Calculated properties

Crystal & System & Functional & Remark & Result \\
\hline
gaseous SbMe2(NiPr2)⁻ & doublet, anion of: (diisopropylamido)dimethylantimony & ωB97X-D3(BJ) & the ion is at best metastable & minimum Sb–C distance between central atom and ligand 2.163 angstrom; maximum Sb–C distance (central atom to ligand) 2.251 angstrom; internuclear separation R(Sb–N) 2.433 angstrom; C–Sb–C angle 87 deg; θ_min(C–Sb–N) 81 deg; widest angle at antimony between Sb–C and Sb–N bonds 135 deg \\
gaseous SbMe2Ph⁺ & doublet, cation of: dimethyl(phenyl)antimony & ωB97X-D3(BJ) & - & minimum Sb–C distance between central atom and ligand 2.064 angstrom; maximum Sb–C distance (central atom to ligand) 2.104 angstrom; C–Sb–C angle 109 deg \\